formula; theory; remark; result
In0.125Al0.875As/GaAs0.8125P0.1875 on GaAs(001); HSE06+SOC; -; "conduction band discontinuity ΔEc (positive if higher in GaAs0.8125P0.1875) -0.0452 eV; valence band discontinuity ΔEv (positive if higher in In0.125Al0.875As) -0.364 eV; computed Eg(In0.125Al0.875As) 1.87 eV; computed Eg(GaAs0.8125P0.1875) 1.46 eV"
In0.5Ga0.5P/In0.125Al0.3125Ga0.5625P on GaAs(001); HSE06+SOC; -; "conduction band discontinuity ΔEc (positive if higher in In0.125Al0.3125Ga0.5625P) -0.102 eV; valence band discontinuity ΔEv (positive if higher in In0.5Ga0.5P) 0.0287 eV; computed Eg(In0.5Ga0.5P) 1.94 eV; computed Eg(In0.125Al0.3125Ga0.5625P) 1.87 eV"
Ca0.5Pb0.5Zr0.75Sn0.25O3/Ba0.5Sr0.5HfO3, (001) orientation, at the in-plane lattice constant of SrHf0.75Ti0.25O3; a dielectric-dependent hybrid+SOC; this method failed a lab check: barrier for electrons; conduction band discontinuity ΔEc (positive if higher in Ba0.5Sr0.5HfO3) 0.188 eV
Si0.9375Ge0.0625/Si0.90625Sn0.09375 on Ge(110); HSE06+SOC; -; "conduction band discontinuity ΔEc (positive if higher in Si0.90625Sn0.09375) 0.0584 eV; valence band discontinuity ΔEv (positive if higher in Si0.9375Ge0.0625) -0.0754 eV; computed Eg(Si0.9375Ge0.0625) 0.808 eV; computed Eg(Si0.90625Sn0.09375) 0.791 eV"
GaSb/CdSe, (110) orientation, at the in-plane lattice constant of GaSb; HSE06+SOC; this method failed a lab check: barrier for electrons; conduction band discontinuity ΔEc (positive if higher in CdSe) -0.679 eV
In0.9375Ga0.0625As0.9375Sb0.0625/In0.75Al0.25As, (001) orientation, at the in-plane lattice constant of InAs; HSE06+SOC; -; "conduction band discontinuity ΔEc (positive if higher in In0.75Al0.25As) 0.332 eV; valence band discontinuity ΔEv (positive if higher in In0.9375Ga0.0625As0.9375Sb0.0625) 0.140 eV; computed Eg(In0.9375Ga0.0625As0.9375Sb0.0625) 0.202 eV; computed Eg(In0.75Al0.25As) 0.674 eV"
Al0.1875Ga0.8125N/In0.1875Al0.0625Ga0.75N, (10−10) orientation, at the in-plane lattice constant of Al0.1875Ga0.8125N; HSE06+SOC; -; "conduction band discontinuity ΔEc (positive if higher in In0.1875Al0.0625Ga0.75N) -0.601 eV; computed Eg(Al0.1875Ga0.8125N) 3.62 eV; computed Eg(In0.1875Al0.0625Ga0.75N) 2.74 eV"
In0.6875Al0.3125As0.375Sb0.625/In0.5625Al0.4375Sb, (001) orientation, at the in-plane lattice constant of InP0.125Sb0.875; HSE06+SOC; -; "conduction band discontinuity ΔEc (positive if higher in In0.5625Al0.4375Sb) 0.489 eV; valence band discontinuity ΔEv (positive if higher in In0.6875Al0.3125As0.375Sb0.625) -0.00197 eV; computed Eg(In0.6875Al0.3125As0.375Sb0.625) 0.263 eV; computed Eg(In0.5625Al0.4375Sb) 0.751 eV"
Cd0.5625Mg0.4375S/ZnSe0.75Te0.25, (110) orientation, at the in-plane lattice constant of Zn0.6875Cd0.3125Se; HSE06+SOC; -; "conduction band discontinuity ΔEc (positive if higher in ZnSe0.75Te0.25) 0.225 eV; valence band discontinuity ΔEv (positive if higher in Cd0.5625Mg0.4375S) -1.30 eV; computed Eg(Cd0.5625Mg0.4375S) 2.96 eV; computed Eg(ZnSe0.75Te0.25) 1.88 eV"
In0.625Al0.375P/In0.375Ga0.625As0.9375P0.0625 on In0.375Ga0.625As(001); HSE06+SOC; -; "conduction band discontinuity ΔEc (positive if higher in In0.375Ga0.625As0.9375P0.0625) -0.728 eV; valence band discontinuity ΔEv (positive if higher in In0.625Al0.375P) -0.567 eV; computed Eg(In0.625Al0.375P) 2.08 eV; computed Eg(In0.375Ga0.625As0.9375P0.0625) 0.790 eV"
GaAs0.5P0.25Sb0.25/InP, (001) orientation, at the in-plane lattice constant of InP; HSE06+SOC; -; "conduction band discontinuity ΔEc (positive if higher in InP) -0.0734 eV; valence band discontinuity ΔEv (positive if higher in GaAs0.5P0.25Sb0.25) 0.733 eV; computed Eg(GaAs0.5P0.25Sb0.25) 0.724 eV; computed Eg(InP) 1.38 eV"
MgS/ZnS0.1875Se0.8125, (001) orientation, at the in-plane lattice constant of GaAs; HSE06+SOC; -; "conduction band discontinuity ΔEc (positive if higher in ZnS0.1875Se0.8125) -0.552 eV; valence band discontinuity ΔEv (positive if higher in MgS) -1.58 eV; computed Eg(MgS) 4.53 eV; computed Eg(ZnS0.1875Se0.8125) 2.40 eV"
Ge/Si0.875Ge0.125, (001) orientation, at the in-plane lattice constant of Si0.3125Ge0.6875; HSE06+SOC; -; "conduction band discontinuity ΔEc (positive if higher in Si0.875Ge0.125) -0.619 eV; valence band discontinuity ΔEv (positive if higher in Ge) 0.625 eV; computed Eg(Ge) 0.699 eV; computed Eg(Si0.875Ge0.125) 0.706 eV"
In0.8125Ga0.1875As/In0.6875Al0.3125P, (001) orientation, at the in-plane lattice constant of InP; HSE06+SOC; -; "conduction band discontinuity ΔEc (positive if higher in In0.6875Al0.3125P) 0.842 eV; valence band discontinuity ΔEv (positive if higher in In0.8125Ga0.1875As) 0.571 eV; computed Eg(In0.8125Ga0.1875As) 0.421 eV; computed Eg(In0.6875Al0.3125P) 1.83 eV"
Ge/Si0.375Ge0.625, (001) orientation, at the in-plane lattice constant of Si0.3125Ge0.6875; HSE06+SOC; -; "conduction band discontinuity ΔEc (positive if higher in Si0.375Ge0.625) -0.157 eV; valence band discontinuity ΔEv (positive if higher in Ge) 0.363 eV; computed Eg(Ge) 0.699 eV; computed Eg(Si0.375Ge0.625) 0.906 eV"
GaAs0.8125P0.1875/AlAs0.6875P0.3125 on GaAs(001); HSE06+SOC; -; "conduction band discontinuity ΔEc (positive if higher in AlAs0.6875P0.3125) -0.158 eV; valence band discontinuity ΔEv (positive if higher in GaAs0.8125P0.1875) 0.629 eV; computed Eg(GaAs0.8125P0.1875) 1.46 eV; computed Eg(AlAs0.6875P0.3125) 1.93 eV"